DFT results

Q: What does RPBE//rev-vdW-DF2 give for an adlayer of atomic H on Al-terminated D023-ZrAl3(110) (1.47 nm² cell) (remark: not checked against measurements; lies above a mixture of thinner and denser layers in rev-vdW-DF2)?
A: The average formation energy per adsorbate at a coverage of 10.2 nm⁻², relative to gas-phase H₂ is -0.01 eV, the average formation energy per adsorbate at a coverage of 14.3 nm⁻², relative to gas-phase H₂ is 0.04 eV and the average formation energy per adsorbate at a coverage of 16.3 nm⁻², relative to gas-phase H₂ is 0.06 eV.

Q: What does RPBE//rev-vdW-DF2 give for an adlayer of CH3O on Al/Cu-terminated θ-CuAl2(101) (1.41 nm² cell) (remark: not checked against measurements; the surface itself rearranges)?
A: The average formation energy per adsorbate at a coverage of 4.3 nm⁻², relative to gas-phase CH₄, H₂O and H₂ is 0.50 eV, the average formation energy per adsorbate at a coverage of 5.7 nm⁻², relative to gas-phase CH₄, H₂O and H₂ is 0.54 eV and the average formation energy per adsorbate at a coverage of 8.5 nm⁻², relative to gas-phase CH₄, H₂O and H₂ is 0.79 eV.

Task: estimate the rev-vdW-DF2 result for BH adsorbed on Ir(100) (A = 1.19 nm²).
Answer: ΔEf per adsorbate at 0.8 nm^-2 vs. BH₃(g) and H₂(g), mean -2.65 eV, ΔEf per adsorbate at 2.5 nm^-2 vs. BH₃(g) and H₂(g), mean -2.66 eV, ΔEf per adsorbate at 5.0 nm^-2 vs. BH₃(g) and H₂(g), mean -2.67 eV, ΔEf per adsorbate at 7.6 nm^-2 vs. BH₃(g) and H₂(g), mean -2.60 eV, ΔEf per adsorbate at 10.1 nm^-2 vs. BH₃(g) and H₂(g), mean -2.45 eV and ΔEf per adsorbate at 13.4 nm^-2 vs. BH₃(g) and H₂(g), mean -2.31 eV